Computed values

isotropic Eliashberg theory in PBEsol run on Ba2Zn (I4/mmm) finished: superconducting critical temperature Tc from the isotropic Eliashberg equations = 0.9 K
isotropic Eliashberg theory in PBEsol run on hexagonal La2P2PtRh (P-6m2) finished: superconducting critical temperature Tc from the isotropic Eliashberg equations = 0.8 K
isotropic Eliashberg theory in PBEsol run on tetragonal BaGePt3 (P4mm) finished: superconducting critical temperature Tc from the isotropic Eliashberg equations = 0.0 K
isotropic Eliashberg theory in PBEsol run on orthorhombic Ag2Ba (Imma) finished: superconducting critical temperature Tc from the isotropic Eliashberg equations = 0.0 K